Relaxed structures from a DFT study of a neutral Pb atom on Si's site in H-covered Si(001)-2×1, strained by −1.5% in its plane

They can include metastable forms and reference structures, such as a clean host or a free molecule. Learned potentials proposed many of the starting structures, and made any amorphous part.

A slab (H48PbSi223), relaxed in r2SCAN+rVV10 with the first 64 atoms held:
272
Lattice="15.1441 0 0 0 15.1441 0 0 0 32.5" pbc="T T F"
H 1.122 1.893 6
H 2.664 1.893 6
H 4.908 1.893 6
H 6.45 1.893 6
H 8.694 1.893 6
H 10.236 1.893 6
H 12.48 1.893 6
H 14.022 1.893 6
H 1.122 5.679 6
H 2.664 5.679 6
H 4.908 5.679 6
H 6.45 5.679 6
H 8.694 5.679 6
H 10.236 5.679 6
H 12.48 5.679 6
H 14.022 5.679 6
H 1.122 9.465 6
H 2.664 9.465 6
H 4.908 9.465 6
H 6.45 9.465 6
H 8.694 9.465 6
H 10.236 9.465 6
H 12.48 9.465 6
H 14.022 9.465 6
H 1.122 13.251 6
H 2.664 13.251 6
H 4.908 13.251 6
H 6.45 13.251 6
H 8.694 13.251 6
H 10.236 13.251 6
H 12.48 13.251 6
H 14.022 13.251 6
Si 0 1.893 6.98
Si 3.786 1.893 6.98
Si 7.572 1.893 6.98
Si 11.358 1.893 6.98
Si 0 5.679 6.98
Si 3.786 5.679 6.98
Si 7.572 5.679 6.98
Si 11.358 5.679 6.98
Si 0 9.465 6.98
Si 3.786 9.465 6.98
Si 7.572 9.465 6.98
Si 11.358 9.465 6.98
Si 0 13.251 6.98
Si 3.786 13.251 6.98
Si 7.572 13.251 6.98
Si 11.358 13.251 6.98
Si 0 0 8.354
Si 3.786 0 8.354
Si 7.572 0 8.354
Si 11.358 0 8.354
Si 0 3.786 8.354
Si 3.786 3.786 8.354
Si 7.572 3.786 8.354
Si 11.358 3.786 8.354
Si 0 7.572 8.354
Si 3.786 7.572 8.354
Si 7.572 7.572 8.354
Si 11.358 7.572 8.354
Si 0 11.358 8.354
Si 3.786 11.358 8.354
Si 7.572 11.358 8.354
Si 11.358 11.358 8.354
Si 5.68 -0.001 9.73
Si 9.464 -0.001 9.724
Si 1.892 3.786 9.723
Si 5.679 3.785 9.73
Si 9.465 3.785 9.724
Si 13.252 3.785 9.73
Si 1.892 7.573 9.723
Si 5.679 7.573 9.73
Si 9.465 7.573 9.724
Si 13.252 7.573 9.73
Si 1.891 11.364 9.72
Si 5.68 11.359 9.73
Si 9.464 11.359 9.724
Si 13.254 11.363 9.727
Si 1.891 15.138 9.72
Si 13.254 15.139 9.727
Si 1.885 1.885 11.085
Si 5.679 1.891 11.107
Si 9.465 1.891 11.095
Si 13.26 1.886 11.098
Si 1.891 5.679 11.095
Si 5.677 5.679 11.106
Si 9.467 5.679 11.095
Si 13.254 5.679 11.106
Si 1.885 9.473 11.085
Si 5.679 9.467 11.107
Si 9.465 9.467 11.095
Si 13.26 9.472 11.098
Si 1.894 13.251 11.099
Si 5.679 13.251 11.11
Si 9.465 13.251 11.099
Si 13.251 13.251 11.111
Si 0.008 1.89 12.477
Si 3.767 1.878 12.458
Si 7.579 1.893 12.479
Si 11.363 1.878 12.459
Si 0.008 5.679 12.48
Si 3.776 5.679 12.475
Si 7.579 5.679 12.473
Si 11.354 5.679 12.474
Si 0.008 9.467 12.477
Si 3.767 9.481 12.458
Si 7.579 9.465 12.479
Si 11.363 9.48 12.459
Si 0.007 13.251 12.48
Si 3.78 13.251 12.482
Si 7.579 13.251 12.482
Si 11.35 13.251 12.481
Si 3.755 3.765 13.825
Si 11.367 3.766 13.825
Si 3.755 7.594 13.825
Si 11.367 7.593 13.825
Si 0.012 -0.001 13.856
Si 3.775 0 13.856
Si 7.583 0.001 13.858
Si 11.348 0.001 13.856
Si 0.013 3.784 13.854
Si 7.583 3.789 13.851
Si 0.013 7.574 13.854
Si 7.583 7.569 13.851
Si 0.012 11.358 13.856
Si 3.775 11.358 13.856
Si 7.583 11.357 13.858
Si 11.348 11.358 13.856
Si 5.679 0.002 15.213
Si 13.252 -0.001 15.21
Si 5.651 3.757 15.169
Si 9.493 3.759 15.215
Si 13.253 3.784 15.206
Si 5.651 7.602 15.169
Si 9.493 7.599 15.215
Si 13.253 7.574 15.207
Si 5.679 11.356 15.213
Si 13.252 11.359 15.21
Si 1.894 -0.001 15.256
Si 9.465 0.002 15.256
Si 1.893 3.785 15.254
Si 1.893 7.573 15.254
Si 1.894 11.359 15.256
Si 9.465 11.356 15.257
Si 5.505 5.679 16.445
Si 9.634 5.679 16.513
Si 1.893 1.893 16.641
Si 5.676 1.895 16.583
Si 9.465 1.895 16.645
Si 13.253 1.893 16.576
Si 1.874 5.679 16.643
Si 13.276 5.679 16.575
Si 1.893 9.465 16.641
Si 5.676 9.463 16.583
Si 9.466 9.463 16.645
Si 13.253 9.466 16.576
Si 1.895 13.251 16.643
Si 5.68 13.251 16.581
Si 9.465 13.251 16.641
Si 13.252 13.251 16.578
Si 3.817 1.89 17.989
Si 7.538 1.852 17.993
Si 11.393 1.89 17.983
Si 15.112 1.893 17.985
Si 3.782 5.679 17.988
Pb 7.536 5.68 17.992
Si 11.434 5.679 17.983
Si 15.113 5.679 17.99
Si 3.817 9.468 17.989
Si 7.538 9.507 17.993
Si 11.393 9.468 17.983
Si 15.112 9.466 17.985
Si 3.821 13.251 17.989
Si 7.541 13.251 17.99
Si 11.391 13.251 17.985
Si 15.112 13.251 17.987
Si 11.404 -0.001 19.362
Si 15.097 0.001 19.363
Si 3.84 3.782 19.365
Si 11.403 3.782 19.358
Si 15.098 3.784 19.365
Si 3.84 7.576 19.365
Si 11.403 7.576 19.357
Si 15.098 7.575 19.365
Si 3.835 11.36 19.368
Si 7.524 11.38 19.372
Si 11.404 11.359 19.362
Si 15.097 11.357 19.363
Si 3.835 15.142 19.368
Si 7.523 15.122 19.372
Si 7.521 3.612 19.502
Si 7.521 7.746 19.502
Si 1.893 0 20.646
Si 1.897 3.783 20.645
Si 1.897 7.575 20.645
Si 1.893 11.359 20.646
Si 9.468 0.001 20.65
Si 9.493 3.756 20.688
Si 9.493 7.602 20.688
Si 9.468 11.358 20.65
Si 13.249 0.001 20.828
Si 13.247 3.783 20.828
Si 13.247 7.575 20.828
Si 5.676 11.36 20.844
Si 13.249 11.357 20.828
Si 5.676 15.143 20.844
Si 5.65 3.754 20.885
Si 5.65 7.605 20.885
Si 1.899 1.89 21.991
Si 9.495 1.871 22.026
Si 1.895 5.679 21.983
Si 9.461 5.679 21.989
Si 1.899 9.468 21.991
Si 9.495 9.487 22.026
Si 1.888 13.251 21.988
Si 9.465 13.251 21.989
Si 13.25 1.891 22.242
Si 13.247 5.679 22.233
Si 13.25 9.467 22.242
Si 13.244 13.251 22.233
Si 5.661 1.87 22.288
Si 5.681 5.679 22.255
Si 5.661 9.489 22.288
Si 5.673 13.251 22.256
Si 0.102 1.893 23.489
Si 3.667 1.877 23.529
Si 7.682 1.886 23.51
Si 11.277 1.877 23.534
Si 0.1 5.679 23.485
Si 3.679 5.679 23.499
Si 7.679 5.679 23.506
Si 11.255 5.679 23.492
Si 0.102 9.466 23.489
Si 3.667 9.481 23.529
Si 7.682 9.472 23.51
Si 11.277 9.481 23.534
Si 0.09 13.251 23.486
Si 3.67 13.251 23.506
Si 7.678 13.251 23.501
Si 11.255 13.251 23.496
Si 0.683 3.788 24.733
Si 3.082 3.789 24.746
Si 8.273 3.784 24.746
Si 10.673 3.788 24.745
Si 0.683 7.57 24.733
Si 3.082 7.57 24.746
Si 8.273 7.574 24.746
Si 10.673 7.57 24.745
Si 0.667 11.362 24.738
Si 0.667 15.14 24.738
Si 3.062 11.371 24.762
Si 8.274 11.364 24.754
Si 10.675 11.374 24.765
Si 3.062 15.132 24.762
Si 8.274 15.138 24.754
Si 10.675 15.129 24.765
H 0.114 3.79 26.113
H 3.633 3.799 26.133
H 7.716 3.789 26.131
H 11.228 3.809 26.131
H 11.228 7.55 26.131
H 0.114 7.568 26.114
H 3.633 7.56 26.133
H 7.716 7.569 26.131
H 0.087 11.362 26.114
H 3.616 11.381 26.148
H 7.709 11.374 26.136
H 0.087 15.14 26.114
H 3.616 15.122 26.148
H 7.71 15.128 26.136
H 11.229 11.409 26.151
H 11.229 15.094 26.151

A slab (H48PbSi223), relaxed in r2SCAN+rVV10 with the first 64 atoms held:
272
Lattice="15.1441 0 0 0 15.1441 0 0 0 32.5" pbc="T T F"
H 1.122 1.893 6
H 2.664 1.893 6
H 4.908 1.893 6
H 6.45 1.893 6
H 8.694 1.893 6
H 10.236 1.893 6
H 12.48 1.893 6
H 14.022 1.893 6
H 1.122 5.679 6
H 2.664 5.679 6
H 4.908 5.679 6
H 6.45 5.679 6
H 8.694 5.679 6
H 10.236 5.679 6
H 12.48 5.679 6
H 14.022 5.679 6
H 1.122 9.465 6
H 2.664 9.465 6
H 4.908 9.465 6
H 6.45 9.465 6
H 8.694 9.465 6
H 10.236 9.465 6
H 12.48 9.465 6
H 14.022 9.465 6
H 1.122 13.251 6
H 2.664 13.251 6
H 4.908 13.251 6
H 6.45 13.251 6
H 8.694 13.251 6
H 10.236 13.251 6
H 12.48 13.251 6
H 14.022 13.251 6
Si 0 1.893 6.98
Si 3.786 1.893 6.98
Si 7.572 1.893 6.98
Si 11.358 1.893 6.98
Si 0 5.679 6.98
Si 3.786 5.679 6.98
Si 7.572 5.679 6.98
Si 11.358 5.679 6.98
Si 0 9.465 6.98
Si 3.786 9.465 6.98
Si 7.572 9.465 6.98
Si 11.358 9.465 6.98
Si 0 13.251 6.98
Si 3.786 13.251 6.98
Si 7.572 13.251 6.98
Si 11.358 13.251 6.98
Si 0 0 8.354
Si 3.786 0 8.354
Si 7.572 0 8.354
Si 11.358 0 8.354
Si 0 3.786 8.354
Si 3.786 3.786 8.354
Si 7.572 3.786 8.354
Si 11.358 3.786 8.354
Si 0 7.572 8.354
Si 3.786 7.572 8.354
Si 7.572 7.572 8.354
Si 11.358 7.572 8.354
Si 0 11.358 8.354
Si 3.786 11.358 8.354
Si 7.572 11.358 8.354
Si 11.358 11.358 8.354
Si 1.893 0 9.726
Si 5.678 0 9.733
Si 9.466 0 9.727
Si 13.251 0 9.733
Si 1.893 3.787 9.728
Si 5.669 3.769 9.717
Si 9.475 3.769 9.711
Si 13.251 3.787 9.734
Si 1.893 7.572 9.728
Si 5.681 7.572 9.732
Si 9.463 7.572 9.725
Si 13.251 7.572 9.735
Si 1.893 11.357 9.728
Si 5.669 11.375 9.717
Si 9.475 11.375 9.711
Si 13.251 11.357 9.734
Si 1.892 1.893 11.1
Si 5.679 1.889 11.115
Si 9.465 1.889 11.104
Si 13.252 1.893 11.112
Si 1.893 5.679 11.103
Si 5.653 5.656 11.081
Si 9.491 5.656 11.069
Si 13.25 5.68 11.116
Si 1.893 9.465 11.103
Si 5.653 9.488 11.081
Si 9.491 9.489 11.069
Si 13.25 9.464 11.116
Si 1.892 13.251 11.1
Si 5.679 13.255 11.115
Si 9.465 13.255 11.104
Si 13.252 13.251 11.112
Si 7.579 5.513 12.364
Si 7.578 9.631 12.364
Si 0.007 1.893 12.484
Si 3.778 1.892 12.484
Si 7.579 1.869 12.489
Si 11.353 1.892 12.484
Si 0.007 5.679 12.487
Si 3.779 5.677 12.49
Si 11.35 5.677 12.491
Si 0.007 9.464 12.487
Si 3.779 9.468 12.49
Si 11.35 9.467 12.491
Si 0.007 13.251 12.484
Si 3.778 13.253 12.484
Si 7.579 13.275 12.489
Si 11.353 13.253 12.484
Si 0.011 0 13.862
Si 3.774 0 13.863
Si 7.583 0 13.871
Si 11.348 0 13.863
Si 7.584 3.745 13.863
Si 0.011 3.785 13.862
Si 3.771 3.783 13.863
Si 11.351 3.783 13.863
Si 0.011 7.572 13.864
Si 3.731 7.572 13.867
Pb 7.588 7.572 13.881
Si 11.388 7.572 13.87
Si 0.011 11.358 13.862
Si 3.771 11.362 13.863
Si 7.584 11.398 13.863
Si 11.351 11.362 13.863
Si 5.676 0 15.221
Si 13.252 0 15.218
Si 5.675 3.788 15.215
Si 13.254 3.785 15.219
Si 13.274 7.572 15.224
Si 5.675 11.356 15.215
Si 13.254 11.359 15.219
Si 1.892 0 15.263
Si 9.468 0 15.265
Si 1.891 3.785 15.265
Si 9.47 3.788 15.261
Si 1.87 7.572 15.269
Si 1.891 11.359 15.265
Si 9.47 11.356 15.261
Si 5.502 7.572 15.355
Si 9.645 7.572 15.407
Si 1.892 1.892 16.65
Si 5.677 1.896 16.587
Si 9.468 1.895 16.65
Si 13.252 1.892 16.587
Si 5.649 5.649 16.631
Si 13.253 5.676 16.591
Si 5.649 9.495 16.631
Si 13.253 9.468 16.591
Si 5.677 13.249 16.587
Si 9.468 13.249 16.65
Si 1.892 13.252 16.65
Si 13.252 13.252 16.587
Si 9.498 5.648 16.697
Si 1.891 5.676 16.654
Si 1.891 9.469 16.654
Si 9.498 9.496 16.697
Si 3.816 1.893 17.997
Si 7.539 1.894 17.992
Si 11.394 1.893 17.998
Si 15.111 1.892 17.996
Si 3.797 5.656 18.03
Si 7.54 5.681 18
Si 11.416 5.655 18.031
Si 15.112 5.675 18
Si 3.797 9.488 18.03
Si 7.54 9.463 18
Si 11.416 9.489 18.031
Si 15.112 9.469 18
Si 7.539 13.25 17.992
Si 3.816 13.251 17.997
Si 11.394 13.251 17.998
Si 15.111 13.252 17.996
Si 3.832 0 19.372
Si 7.524 0 19.367
Si 11.408 0 19.373
Si 15.096 0 19.373
Si 3.819 3.769 19.397
Si 7.525 3.785 19.372
Si 11.423 3.768 19.398
Si 15.096 3.782 19.378
Si 3.83 7.572 19.377
Si 7.525 7.572 19.377
Si 11.412 7.572 19.378
Si 15.097 7.572 19.373
Si 3.818 11.375 19.397
Si 7.525 11.36 19.372
Si 11.423 11.376 19.398
Si 15.096 11.362 19.378
Si 9.465 0 20.65
Si 1.891 0 20.655
Si 1.882 3.775 20.672
Si 9.466 3.783 20.654
Si 1.89 7.572 20.657
Si 9.468 7.572 20.653
Si 1.882 11.369 20.672
Si 9.466 11.361 20.654
Si 5.679 0 20.837
Si 13.253 0 20.844
Si 5.68 3.783 20.842
Si 5.677 7.572 20.841
Si 13.255 7.572 20.846
Si 5.68 11.361 20.842
Si 13.263 3.775 20.861
Si 13.263 11.369 20.861
Si 1.885 1.884 22.009
Si 9.464 1.89 21.995
Si 1.89 5.679 21.999
Si 9.466 5.678 21.992
Si 1.89 9.466 21.998
Si 9.466 9.466 21.992
Si 1.885 13.26 22.009
Si 9.464 13.254 21.995
Si 5.68 1.89 22.25
Si 5.679 5.678 22.248
Si 5.679 9.466 22.248
Si 5.68 13.254 22.25
Si 13.258 1.884 22.266
Si 13.255 5.679 22.256
Si 13.255 9.466 22.256
Si 13.258 13.26 22.266
Si 0.105 1.884 23.525
Si 3.685 1.891 23.505
Si 7.675 1.891 23.503
Si 11.253 1.891 23.504
Si 0.105 5.68 23.511
Si 3.684 5.679 23.501
Si 7.676 5.679 23.499
Si 11.255 5.679 23.502
Si 0.105 9.464 23.511
Si 3.684 9.465 23.501
Si 7.676 9.465 23.499
Si 11.255 9.466 23.502
Si 0.105 13.26 23.525
Si 3.685 13.254 23.505
Si 7.675 13.254 23.503
Si 11.253 13.254 23.504
Si 8.263 0 24.749
Si 10.662 0 24.749
Si 3.097 3.786 24.746
Si 8.264 3.786 24.743
Si 10.664 3.786 24.744
Si 3.097 7.572 24.746
Si 8.265 7.572 24.742
Si 10.664 7.572 24.744
Si 3.097 11.358 24.746
Si 8.264 11.358 24.743
Si 10.663 11.359 24.744
Si 0.705 0 24.774
Si 3.104 0 24.756
Si 0.698 3.786 24.753
Si 0.698 7.572 24.753
Si 0.698 11.358 24.753
H 3.676 0 26.135
H 7.701 0 26.132
H 11.223 0 26.132
H 0.144 3.79 26.139
H 3.66 3.787 26.128
H 7.704 3.787 26.126
H 11.222 3.786 26.128
H 0.142 7.572 26.138
H 3.662 7.572 26.128
H 7.704 7.572 26.125
H 11.223 7.572 26.128
H 0.144 11.353 26.139
H 3.66 11.357 26.128
H 7.704 11.357 26.126
H 11.222 11.359 26.128
H 0.152 0 26.161
